Simulation summary

With the study of doping limits (r2SCAN+rVV10, against HSE06's band edges), we obtain for KNa3Al4S6 (C2/m) an n-type doping limit below the CBM of 0.70 eV and a p-type dopability limit above the valence band edge of 0.02 eV.
With the study of doping limits (r2SCAN, against HSE06's band edges), we obtain for MgGa2SiN4 (I-42m) an n-type doping limit below the CBM of 0.39 eV and a p-type dopability limit above the valence band edge of 1.71 eV.